{"formula": "SrSCl", "sg": "#71", "xc": "r2SCAN+rVV10", "elastic shear modulus [GPa]": 15, "Young's modulus of elasticity [GPa]": 38}